DFT results

At the r2SCAN + a Boltzmann size-effect model level, beta-MoB (Cmcm) ((110) top surface, current in that plane and perpendicular to [001], single crystal with fully diffuse surfaces) (remark: not checked against measurements; its bulk resistivity comes from a calculation that missed its lab check) shows a resistivity of a 5 nm wide square wire at 295 K of 30.8 micro-ohm cm, a resistivity of a 10 nm wide square wire at 295 K of 21.6 micro-ohm cm and a resistivity of a 20 nm wide square wire at 295 K of 17.0 micro-ohm cm.

According to PBEsol + a Boltzmann size-effect model, CaPd₅ (P6/mmm) (averaged over orientations, single crystal with fully diffuse surfaces) (remark: not checked against measurements; its bulk resistivity comes from a calculation that missed its lab check) has a resistivity of a 5 nm wide square wire at 295 K of 38.0 micro-ohm cm, a resistivity of a 10 nm wide square wire at 295 K of 27.6 micro-ohm cm, a resistivity of a 20 nm wide square wire at 295 K of 22.4 micro-ohm cm and a resistivity of a 50 nm wide square wire at 295 K of 19.4 micro-ohm cm.

At the RPBE + a Boltzmann size-effect model level, Au (averaged over orientations, single crystal with fully diffuse surfaces) (remark: not checked against measurements) shows a resistivity of a 5 nm wide square wire at 295 K of 20.4 micro-ohm cm, a resistivity of a 10 nm wide square wire at 295 K of 11.9 micro-ohm cm, a resistivity of a 20 nm wide square wire at 295 K of 7.53 micro-ohm cm and a resistivity of a 50 nm wide square wire at 295 K of 4.89 micro-ohm cm.

At the r2SCAN + a Boltzmann size-effect model level, D019 MoIr₃ ((11-20) top surface, current along [0001], single crystal with fully diffuse surfaces) (remark: not checked against measurements; its bulk resistivity comes from a calculation that missed its lab check) shows a resistivity of a 5 nm wide square wire at 295 K of 25.4 micro-ohm cm, a resistivity of a 10 nm wide square wire at 295 K of 20.1 micro-ohm cm and a resistivity of a 20 nm wide square wire at 295 K of 17.3 micro-ohm cm.

According to r2SCAN + a Boltzmann size-effect model, η2-CuAl ((011) top surface, current in that plane and perpendicular to [01-1], single crystal with fully diffuse surfaces) (remark: not checked against measurements; its bulk resistivity comes from a calculation that missed its lab check) has a resistivity of a 5 nm wide square wire at 295 K of 37.0 micro-ohm cm, a resistivity of a 10 nm wide square wire at 295 K of 21.7 micro-ohm cm and a resistivity of a 20 nm wide square wire at 295 K of 13.8 micro-ohm cm.

At the r2SCAN + a Boltzmann size-effect model level, Mo₃B₂ (P4/mbm) ((100) top surface, current along [001], single crystal with fully diffuse surfaces) (remark: not checked against measurements; its bulk resistivity comes from a calculation that missed its lab check) shows a resistivity of a 5 nm wide square wire at 295 K of 51.3 micro-ohm cm, a resistivity of a 10 nm wide square wire at 295 K of 39.2 micro-ohm cm and a resistivity of a 20 nm wide square wire at 295 K of 33.0 micro-ohm cm.

At the r2SCAN + a Boltzmann size-effect model level, C49 HfSi2 (Cmcm) ((001) top surface, current in that plane and perpendicular to [100], single crystal with fully diffuse surfaces) (remark: not checked against measurements; its bulk resistivity comes from a calculation that missed its lab check) shows a resistivity of a 5 nm wide square wire at 295 K of 130 micro-ohm cm, a resistivity of a 10 nm wide square wire at 295 K of 83.0 micro-ohm cm and a resistivity of a 20 nm wide square wire at 295 K of 59.0 micro-ohm cm.

According to r2SCAN + a Boltzmann size-effect model, NbPd2 (Immm) ((110) top surface, current along [1-10], single crystal with fully diffuse surfaces) (remark: not checked against measurements; its bulk resistivity comes from a calculation that missed its lab check) has a resistivity of a 5 nm wide square wire at 295 K of 24.4 micro-ohm cm, a resistivity of a 10 nm wide square wire at 295 K of 17.3 micro-ohm cm and a resistivity of a 20 nm wide square wire at 295 K of 13.7 micro-ohm cm.

According to r2SCAN + a Boltzmann size-effect model, Mo ((110) top surface, current in that plane and perpendicular to [1-11], single crystal with fully diffuse surfaces) (remark: not checked against measurements) has a resistivity of a 5 nm wide square wire at 295 K of 17.4 micro-ohm cm, a resistivity of a 10 nm wide square wire at 295 K of 11.3 micro-ohm cm and a resistivity of a 20 nm wide square wire at 295 K of 8.23 micro-ohm cm.

At the PBEsol + a Boltzmann size-effect model level, Cd3In (Pm-3m) ((001) top surface, current along [100], single crystal with fully diffuse surfaces) (remark: not checked against measurements; its bulk resistivity comes from a calculation that missed its lab check; the lattice has imaginary phonons at 295 K in one or more functionals) shows a resistivity of a 5 nm wide square wire at 295 K of 25.4 micro-ohm cm, a resistivity of a 10 nm wide square wire at 295 K of 16.4 micro-ohm cm and a resistivity of a 20 nm wide square wire at 295 K of 11.9 micro-ohm cm.

At the PBEsol + a Boltzmann size-effect model level, orthorhombic Ni₂Si (averaged over orientations, single crystal with fully diffuse surfaces) (remark: not checked against measurements; its bulk resistivity comes from a calculation that missed its lab check) shows a resistivity of a 5 nm wide square wire at 295 K of 40.7 micro-ohm cm, a resistivity of a 10 nm wide square wire at 295 K of 28.9 micro-ohm cm, a resistivity of a 20 nm wide square wire at 295 K of 22.9 micro-ohm cm and a resistivity of a 50 nm wide square wire at 295 K of 19.5 micro-ohm cm.

According to r2SCAN + a Boltzmann size-effect model, Ni₂Ga₃ (P-3m1) ((10-10) top surface, current in that plane and perpendicular to [-12-10], single crystal with fully diffuse surfaces) (remark: not checked against measurements; its bulk resistivity comes from a calculation that missed its lab check) has a resistivity of a 5 nm wide square wire at 295 K of 30.7 micro-ohm cm, a resistivity of a 10 nm wide square wire at 295 K of 21.2 micro-ohm cm and a resistivity of a 20 nm wide square wire at 295 K of 15.6 micro-ohm cm.

According to r2SCAN + a Boltzmann size-effect model, Pt₂CuIn (P4/mmm) ((101) top surface, current along [010], single crystal with fully diffuse surfaces) (remark: not checked against measurements; its bulk resistivity comes from a calculation that missed its lab check) has a resistivity of a 5 nm wide square wire at 295 K of 42.2 micro-ohm cm, a resistivity of a 10 nm wide square wire at 295 K of 26.3 micro-ohm cm and a resistivity of a 20 nm wide square wire at 295 K of 17.8 micro-ohm cm.

According to r2SCAN + a Boltzmann size-effect model, Au₂ScAl (Fm-3m) ((001) top surface, current along [110], single crystal with fully diffuse surfaces) (remark: not checked against measurements; its bulk resistivity comes from a calculation that missed its lab check; the phonons aren't converged; the lattice has imaginary phonons at 295 K in one or more functionals) has a resistivity of a 5 nm wide square wire at 295 K of 65.1 micro-ohm cm, a resistivity of a 10 nm wide square wire at 295 K of 52.9 micro-ohm cm and a resistivity of a 20 nm wide square wire at 295 K of 47.3 micro-ohm cm.

According to r2SCAN + a Boltzmann size-effect model, LiPt7 (Fm-3m) ((001) top surface, current in that plane and perpendicular to [110], single crystal with fully diffuse surfaces) (remark: not checked against measurements; its bulk resistivity comes from a calculation that missed its lab check) has a resistivity of a 5 nm wide square wire at 295 K of 19.5 micro-ohm cm, a resistivity of a 10 nm wide square wire at 295 K of 15.6 micro-ohm cm and a resistivity of a 20 nm wide square wire at 295 K of 13.4 micro-ohm cm.

At the r2SCAN + a Boltzmann size-effect model level, Ta₃Be₂ (P4/mbm) ((110) top surface, current in that plane and perpendicular to [001], single crystal with fully diffuse surfaces) (remark: not checked against measurements; its bulk resistivity comes from a calculation that missed its lab check; the phonons aren't converged) shows a resistivity of a 5 nm wide square wire at 295 K of 58.0 micro-ohm cm, a resistivity of a 10 nm wide square wire at 295 K of 47.8 micro-ohm cm and a resistivity of a 20 nm wide square wire at 295 K of 42.9 micro-ohm cm.

At the r2SCAN + a Boltzmann size-effect model level, anti-NiAs-type RhB ((10-10) top surface, current along [-12-10], single crystal with fully diffuse surfaces) (remark: not checked against measurements; its bulk resistivity comes from a calculation that missed its lab check) shows a resistivity of a 5 nm wide square wire at 295 K of 48.8 micro-ohm cm, a resistivity of a 10 nm wide square wire at 295 K of 29.3 micro-ohm cm and a resistivity of a 20 nm wide square wire at 295 K of 19.0 micro-ohm cm.

At the PBEsol + a Boltzmann size-effect model level, B19 MoRh ((001) top surface, current along [010], single crystal with fully diffuse surfaces) (remark: not checked against measurements; its bulk resistivity comes from a calculation that missed its lab check; the lattice has imaginary phonons at 295 K in one or more functionals) shows a resistivity of a 5 nm wide square wire at 295 K of 16.4 micro-ohm cm, a resistivity of a 10 nm wide square wire at 295 K of 13.3 micro-ohm cm and a resistivity of a 20 nm wide square wire at 295 K of 11.4 micro-ohm cm.

At the r2SCAN + a Boltzmann size-effect model level, θ-CuGa2 (P4/mmm) ((110) top surface, current along [1-10], single crystal with fully diffuse surfaces) (remark: not checked against measurements; its bulk resistivity comes from a calculation that missed its lab check) shows a resistivity of a 5 nm wide square wire at 295 K of 25.7 micro-ohm cm, a resistivity of a 10 nm wide square wire at 295 K of 15.8 micro-ohm cm and a resistivity of a 20 nm wide square wire at 295 K of 10.8 micro-ohm cm.

At the r2SCAN + a Boltzmann size-effect model level, Li₂AgAl (F-43m) ((001) top surface, current along [110], single crystal with fully diffuse surfaces) (remark: not checked against measurements; its bulk resistivity comes from a calculation that missed its lab check) shows a resistivity of a 5 nm wide square wire at 295 K of 25.0 micro-ohm cm, a resistivity of a 10 nm wide square wire at 295 K of 15.5 micro-ohm cm and a resistivity of a 20 nm wide square wire at 295 K of 10.8 micro-ohm cm.

According to r2SCAN + a Boltzmann size-effect model, NbS (P-6m2) ((10-11) top surface, current along [-12-10], single crystal with fully diffuse surfaces) (remark: not checked against measurements; its bulk resistivity comes from a calculation that missed its lab check) has a resistivity of a 5 nm wide square wire at 295 K of 43.4 micro-ohm cm, a resistivity of a 10 nm wide square wire at 295 K of 32.9 micro-ohm cm and a resistivity of a 20 nm wide square wire at 295 K of 27.8 micro-ohm cm.

At the r2SCAN + a Boltzmann size-effect model level, CuAu-type LiBi ((001) top surface, current in that plane and perpendicular to [100], single crystal with fully diffuse surfaces) (remark: not checked against measurements; its bulk resistivity comes from a calculation that missed its lab check) shows a resistivity of a 5 nm wide square wire at 295 K of 16.0 micro-ohm cm, a resistivity of a 10 nm wide square wire at 295 K of 12.9 micro-ohm cm and a resistivity of a 20 nm wide square wire at 295 K of 11.4 micro-ohm cm.

At the r2SCAN + a Boltzmann size-effect model level, AuGa₂ (Fm-3m) ((111) top surface, current along [10-1], single crystal with fully diffuse surfaces) (remark: not checked against measurements; its bulk resistivity comes from a calculation that missed its lab check) shows a resistivity of a 5 nm wide square wire at 295 K of 33.3 micro-ohm cm, a resistivity of a 10 nm wide square wire at 295 K of 21.5 micro-ohm cm and a resistivity of a 20 nm wide square wire at 295 K of 15.6 micro-ohm cm.

At the PBEsol + a Boltzmann size-effect model level, Ni₃Si (Pm-3m) (averaged over orientations, single crystal with fully diffuse surfaces) (remark: not checked against measurements; its bulk resistivity comes from a calculation that missed its lab check) shows a resistivity of a 5 nm wide square wire at 295 K of 93.0 micro-ohm cm, a resistivity of a 10 nm wide square wire at 295 K of 64.3 micro-ohm cm, a resistivity of a 20 nm wide square wire at 295 K of 49.5 micro-ohm cm and a resistivity of a 50 nm wide square wire at 295 K of 40.6 micro-ohm cm.

At the r2SCAN + a Boltzmann size-effect model level, half-Heusler MgPtSb (averaged over orientations, single crystal with fully diffuse surfaces) (remark: not checked against measurements; its bulk resistivity comes from a calculation that missed its lab check) shows a resistivity of a 5 nm wide square wire at 295 K of 34.1 micro-ohm cm, a resistivity of a 10 nm wide square wire at 295 K of 22.7 micro-ohm cm, a resistivity of a 20 nm wide square wire at 295 K of 16.9 micro-ohm cm and a resistivity of a 50 nm wide square wire at 295 K of 13.6 micro-ohm cm.

According to RPBE + a Boltzmann size-effect model, epsilon-CoSi (averaged over orientations, single crystal with fully diffuse surfaces) (remark: not checked against measurements; its bulk resistivity comes from a calculation that missed its lab check; leaves out conduction by topological surface states) has a resistivity of a 5 nm wide square wire at 295 K of 319 micro-ohm cm, a resistivity of a 10 nm wide square wire at 295 K of 205 micro-ohm cm, a resistivity of a 20 nm wide square wire at 295 K of 142 micro-ohm cm and a resistivity of a 50 nm wide square wire at 295 K of 99.8 micro-ohm cm.

According to r2SCAN + a Boltzmann size-effect model, FeB-type TiB ((010) top surface, current along [001], single crystal with fully diffuse surfaces) (remark: not checked against measurements; its bulk resistivity comes from a calculation that missed its lab check) has a resistivity of a 5 nm wide square wire at 295 K of 56.8 micro-ohm cm, a resistivity of a 10 nm wide square wire at 295 K of 38.6 micro-ohm cm and a resistivity of a 20 nm wide square wire at 295 K of 29.8 micro-ohm cm.

At the r2SCAN + a Boltzmann size-effect model level, Rh ((001) top surface, current in that plane and perpendicular to [110], single crystal with fully diffuse surfaces) (remark: not checked against measurements) shows a resistivity of a 5 nm wide square wire at 295 K of 9.97 micro-ohm cm, a resistivity of a 10 nm wide square wire at 295 K of 7.27 micro-ohm cm and a resistivity of a 20 nm wide square wire at 295 K of 5.87 micro-ohm cm.

At the r2SCAN + a Boltzmann size-effect model level, A15 Mo₃Sn (Pm-3n) ((001) top surface, current in that plane and perpendicular to [100], single crystal with fully diffuse surfaces) (remark: not checked against measurements; its bulk resistivity comes from a calculation that missed its lab check) shows a resistivity of a 5 nm wide square wire at 295 K of 37.5 micro-ohm cm, a resistivity of a 10 nm wide square wire at 295 K of 27.2 micro-ohm cm and a resistivity of a 20 nm wide square wire at 295 K of 22.1 micro-ohm cm.

At the r2SCAN + a Boltzmann size-effect model level, WAlB MAB phase ((001) top surface, current along [100], single crystal with fully diffuse surfaces) (remark: not checked against measurements; its bulk resistivity comes from a calculation that missed its lab check) shows a resistivity of a 5 nm wide square wire at 295 K of 31.8 micro-ohm cm, a resistivity of a 10 nm wide square wire at 295 K of 21.9 micro-ohm cm and a resistivity of a 20 nm wide square wire at 295 K of 16.7 micro-ohm cm.

According to r2SCAN + a Boltzmann size-effect model, D8m W₅Si₃ ((110) top surface, current along [001], single crystal with fully diffuse surfaces) (remark: not checked against measurements; its bulk resistivity comes from a calculation that missed its lab check) has a resistivity of a 5 nm wide square wire at 295 K of 84.5 micro-ohm cm, a resistivity of a 10 nm wide square wire at 295 K of 68.7 micro-ohm cm and a resistivity of a 20 nm wide square wire at 295 K of 61.1 micro-ohm cm.

At the r2SCAN + a Boltzmann size-effect model level, full-Heusler LiIrGa₂ ((111) top surface, current along [10-1], single crystal with fully diffuse surfaces) (remark: not checked against measurements; its bulk resistivity comes from a calculation that missed its lab check) shows a resistivity of a 5 nm wide square wire at 295 K of 33.9 micro-ohm cm, a resistivity of a 10 nm wide square wire at 295 K of 25.5 micro-ohm cm and a resistivity of a 20 nm wide square wire at 295 K of 21.3 micro-ohm cm.